Calculations on an O vacancy in amorphous In2O3 (180-atom sample no. 4, Fermi level at the conduction band minimum, against ½O2) with HSE06 (relaxed in HSE06) (remark: a learned potential made the glass; not checked against measurements) yield a defect formation energy at the lowest-energy site, q = +2 of 0.90 eV.

With HISS, we obtain for hydrogen interstitial defect in a-In-Mg-O, In/Mg = 5/1 (simulation cell of 145 atoms, sample ID 2, Fermi level at the conduction band bottom, energies vs. ½H2) (remark: a learned potential made the glass; not checked against measurements; includes a lasting rearrangement of the glass) a ΔEf of OH adjacent to two trapped electrons at its lowest-energy site (q = -1) of -0.43 eV.

Calculations on hydrogen interstitial (H_i) in a-In-Si-Zn-O with In:Si:Zn = 3:1:2 (averaged over samples, EF at the CBM, relative to ½H2) with HSE06 (relaxed in HSE06) (remark: a learned potential made the glass; not checked against measurements) yield a defect formation energy at the lowest-energy site, q = +1 of -0.95 eV and an E_form at the most stable site (q = -1, hydride only for q = -1) of 0.45 eV.

With HISS, we obtain for hydrogen interstitial (H_i) in a-In-Ga-Zn-O with In:Ga:Zn = 1:4:1 (simulation cell of 174 atoms, sample ID 4, Fermi level at the conduction band bottom, energies vs. ½H2) (remark: a learned potential made the glass; not checked against measurements) an E_form at the most stable site (q = -1, hydride only for q = -1) of 0.26 eV.

With hybrid DFT (HSE06), we obtain for interstitial hydrogen in amorphous SnO2 (simulation cell of 156 atoms, sample ID 2, Fermi level at the conduction band bottom, energies vs. ½H2) (remark: a learned potential made the glass; not checked against measurements) a defect formation energy at the lowest-energy site, q = +1 of -1.97 eV and an E_form at the most stable site (q = -1, hydride only for q = -1) of 0.67 eV.

With hybrid DFT (HSE06), we obtain for hydrogen interstitial defect in a-Sn-Zn-O, Sn/Zn = 1/2 (simulation cell of 154 atoms, sample ID 2, Fermi level at the conduction band bottom, energies vs. ½H2) (remark: a learned potential made the glass; not checked against measurements) an E_form at the most stable site (q = -1, hydride only for q = -1) of 0.17 eV and a ΔEf of OH adjacent to two trapped electrons at its lowest-energy site (q = -1) of -0.62 eV.

With HISS, we obtain for hydrogen interstitial defect in a-In-W-O, In/W = 5/1 (averaged over samples, EF at the CBM, relative to ½H2) (remark: a learned potential made the glass; not checked against measurements; single trapped electrons weren't searched, and may be lower in hybrids) a defect formation energy at the lowest-energy site, q = +1 of -0.67 eV and an E_form at the most stable site (q = -1, hydride only for q = -1) of 0.05 eV.

Calculations on hydrogen interstitial defect in a-In-Sn-O, In/Sn = 9/1 (simulation cell of 153 atoms, sample ID 6, Fermi level at the conduction band bottom, energies vs. ½H2) with HISS (remark: a learned potential made the glass; not checked against measurements; includes a lasting rearrangement of the glass) yield a ΔEf of OH adjacent to two trapped electrons at its lowest-energy site (q = -1) of -0.07 eV.

With DFT (r2SCAN), we obtain for interstitial H in amorphous In-Sn-Zn oxide (In:Sn:Zn = 1:1:1) (150-atom sample no. 4, Fermi level at the conduction band minimum, against ½H2) (remark: a learned potential made the glass; not checked against measurements; the trap may ionise in a larger cell) a ΔEf of OH adjacent to two trapped electrons at its lowest-energy site (q = -1) of 0.48 eV.

Calculations on oxygen vacancy in amorphous mixed In–Ga oxide, metal ratio In:Ga = 2:1 (simulation cell of 180 atoms, sample ID 7, Fermi level at the conduction band bottom, energies vs. ½O2) with hybrid DFT (HSE06) (remark: a learned potential made the glass; not checked against measurements; corrected for the glass's own relaxation) yield a defect formation energy at the lowest-energy site, q = +2 of 1.33 eV.

With HISS, we obtain for hydrogen interstitial (H_i) in a-In-Ga-Zn-O with In:Ga:Zn = 1:2:1 (simulation cell of 171 atoms, sample ID 2, Fermi level at the conduction band bottom, energies vs. ½H2) (remark: a learned potential made the glass; not checked against measurements) a defect formation energy at the lowest-energy site, q = +1 of -0.80 eV.

With DD-PBE0, we obtain for hydrogen interstitial (H_i) in a-In-Sn-Zn-O with In:Sn:Zn = 4:1:1 (simulation cell of 150 atoms, sample ID 4, Fermi level at the conduction band bottom, energies vs. ½H2) (remark: a learned potential made the glass; not checked against measurements; includes a lasting rearrangement of the glass) a ΔEf of OH adjacent to two trapped electrons at its lowest-energy site (q = -1) of 0.23 eV.

Calculations on hydrogen interstitial (H_i) in a-In-Ga-Sn-O with In:Ga:Sn = 4:1:1 (simulation cell of 155 atoms, sample ID 5, Fermi level at the conduction band bottom, energies vs. ½H2) with hybrid DFT (HSE06) (remark: a learned potential made the glass; not checked against measurements) yield a defect formation energy at the lowest-energy site, q = +1 of -1.62 eV and an E_form at the most stable site (q = -1, hydride only for q = -1) of 1.28 eV.